Calculated properties

When the Ag-Cu-Sn compound Ag₂CuSn (space group Pmn2₁, orthorhombic) is calculated with PET-MAD-S 1.6 (machine-learned potential), the formation energy is 0.09 eV/atom.
When Al₂PO₅ (space group P-1, triclinic) is calculated with SevenNet-l3i5+D3(BJ) (machine-learned potential), the formation energy is -2.53 eV/atom.
We ran GGA-PBE on Ga₃As₂Sb (space group P3m1, trigonal) (remark: doubtful: it includes the strain energy of another functional's geometry) and found that its formation energy is -0.25 eV/atom.
When brownmillerite Sr₂In₂O₅ is calculated with SevenNet-0 (machine-learned potential), the formation energy is -2.15 eV/atom.